crystal; space group; theory; result
Be6P3N; #2; HSE06; calculated band gap 1.5 eV
SrMn2Co2Al2Sn2; P4mm; r2SCAN; "largest atomic magnetic moment 3.76 μB; saturation magnetization 0.12 T; abs(P(EF)) 5 %; FM stabilisation energy against the most favourable competing order -27 meV per magnetic atom"
FeNi7; #225; r2SCAN; "elastic shear modulus 105 GPa; E 271 GPa"
CaZn2O3; #38; r2SCAN; E_f -2.1 eV atom⁻¹